First-principles data

1. ScAlO$_3$ (11-20) surface in R3c, #161, 10.1 Å thick: GGA-PBEsol VBM depth below vacuum 6.67 eV
2. Sb$_2$Se$_3$ in Pnma, #62, point defect $\mathrm{Ti_{Sb}}$ (6-fold site), doped with 12.5% titanium: PBE+D3(BJ) computed largest E$_g$ near the Fermi energy 0.269 eV, computed gap between the highest occupied and lowest unoccupied levels 0.000 eV [experiment: undoped Sb2Se3 (orthorhombic, Pnma): band gap = 1.2 eV (0 K, approximate)]
3. SrCl$_2$, (010) film, around 13 angstroms thick, outermost chlorine swapped out for bromine: GGA-PBE computed bandgap 4.43 eV
4. HfSiTe, point defect $\mathrm{Se_{Te}}$ in a sheet, +0.5% in-plane biaxial strain, 1 in 8 substituted: GGA-PBEsol lattice constant a 3.636 Å, geometric thickness (center to center of the outermost atoms) 6.915 Å, mean dopant-site bond length (CN = 4) 2.744 Å, per-atom area change ΔA/A$_0$ 0.000 %
5. In2Ga2PAs2Sb in Pm: GGA-PBEsol crystal density 5.333 g/cm^3, average nearest-neighbor distance 2.505 Å, lattice constant a 7.294 Å, lattice parameter b 4.167 Å, lattice parameter c 7.305 Å, lattice parameter β (conventional cell) 109.6 deg
6. pyrite FeS2 in Pa-3, (001) surface, 7.9 Å film: GGA-PBE (remark: doubtful) CBM depth below vacuum 4.34 eV
7. tetragonal ordered Ba0.5Sr0.5HfO3(100) slab in I-42m, #121, 5.8 Å thick film: GGA-PBEsol average nearest-neighbor distance 2.096 Å, slab thickness between the outermost nuclei 4.700 Å, minimum interatomic distance 1.920 Å
8. HfTaSi$_2$ (11-20) surface in R-3m, #166, 5.5 Å thick: MACE-MPA-0 (machine-learned potential) surface energy per unit area 1.75 J/m²